Ag8IrPt15Zr8 (space group I-4m2) by MS-B86bl → electronic DOS in a window of about ±0.4 eV centered on the Fermi energy 0.362 states/eV per atom
Ag5Pt7 (space group P2/m) by HSE03 → electronic DOS in a window of about ±0.4 eV centered on the Fermi energy 0.634 states/eV per atom